At the HSE06 hybrid DFT level, Ti₂Ni₂Sn (space group P4₂/mnm) shows a computed band gap Eg of 0.00 eV.
At the HSE06 hybrid DFT level, the Hf₃Ti₂TaN₆ (010) surface (space group C2/m) (14.0 Å film) shows a computed band gap Eg of 0.00 eV.
According to HISS, the (100) surface of AgBS2 (space group P21) (13.0 Å film) has a computed band gap Eg of 2.76 eV.
In experiments on GeO2 (amorphous), the optical gap is 5.6 eV (absorption edge, fused glass). At the r2SCAN+rVV10 level, GeO₂ (space group Pna2₁) shows a computed band gap Eg of 4.36 eV.
At the N12 level, ZrTi₂V (space group P4/mmm) shows a computed band gap Eg of 0.00 eV.
According to HSE06 hybrid DFT, MnHfF₆ (space group R3̄) (remark: doubtful) has a computed band gap Eg of 5.93 eV.
According to HSE06 hybrid DFT, HfNb₂WC₄ (space group Cm) has a computed band gap Eg of 0.00 eV.
According to HSE06 hybrid DFT, La₂Ni₄Sb₂CN (space group C2/m) has a computed band gap Eg of 0.00 eV.
According to HSE06 hybrid DFT, CuPd₆AuSn₄ (space group P3̄m1) has a computed band gap Eg of 0.00 eV.
According to HSE06+D3(BJ), a free-standing 2D crystal of HfNbSn₂S₈ (space group Pm) (2 layers) has a computed band gap Eg of 0.00 eV.
Experimentally, RhAsS (phase not stated) has a band gap of 1.2 eV. At the HSEsol level, RhAsS (space group P213) shows a computed band gap Eg of 1.89 eV.
According to HISS, a (110) slab of MgTiZn₂ (about 9 Å thick, with Al for the outermost Mg) has a computed band gap Eg of 0.00 eV.
At the HSE06 hybrid DFT level, NaAg₂Bi₃ZrS₈ (space group C2/m) shows a computed band gap Eg of 1.59 eV.
According to GW (G0W0 from PBE), MgBe3Te4 (space group P-43m) has a computed band gap Eg of 2.95 eV.
At the HSEsol level, Cd₂HgO₃ (space group Cc) shows a computed band gap Eg of 1.25 eV.
At the HSE06 hybrid DFT level, SrAgSBr (space group P4/nmm) shows a computed band gap Eg of 1.89 eV.
According to r2SCAN meta-GGA, the NiCu₂ (0001) surface (space group P3̄m1) (6.1 Å film) has a computed band gap Eg of 0.00 eV.
At the vdW-DF3-opt1 level, the (100) surface of SiSn (space group C2) (3.8 Å film, hydrogen-capped) shows a computed band gap Eg of 3.00 eV.
At the HSE06 hybrid DFT level, IrF₃ (space group R3̄c) shows a computed band gap Eg of 3.14 eV.
At the HISS level, the Rb₂YScS₄ (112̄0) surface (space group P3̄m1) (3.9 Å film) shows a computed band gap Eg of 4.30 eV.
According to r2SCAN meta-GGA, the TiNi₃Al₄ (100) surface (space group I4/mmm) (7.7 Å film) has a computed band gap Eg of 0.00 eV.
At the r2SCAN meta-GGA level, the (100) surface of AlHfNbO6 (space group P42nm) (4.7 Å film) shows a computed band gap Eg of 3.72 eV.
According to HSE06 hybrid DFT, In2Al6As6BiSb (space group Cm) has a computed band gap Eg of 0.75 eV.
At the HISS+SOC level, the double perovskite Sr₂YSbO₆ (010) surface (5.9 Å film) shows a computed band gap Eg of 4.50 eV.